DFT results

Q: What does vdW-DF2 give for RuO4 on O-terminated TiN(111), with 1 ML O in the next-layer N sites and 1/3 of the O atoms capped by H (molecularly adsorbed at 1.08 per nm²) (remark: partly dissociated, with a bond stretched by over 18%; an idealized termination; a bond of the surface opens)?
A: The min. d(O–Ti), adsorbate O to surface Ti is 1.80 Å.

Task: estimate the r²SCAN-D4/SMD//B3LYP-D4 result for the aqueous cleavage of the Si-H bond of SiHF2-H by HF2⁻ (3 further explicit waters, etchant at 1 mol/L, associative path) (remark: this method missed its lab check; in ωB97M-V/SMD it lies below a neighboring minimum, so is no barrier from that side).
Answer: Gibbs free energy of TS2 (Si–F bond formation with H transfer) relative to the separated reactants at 25 °C 11.5 kJ/mol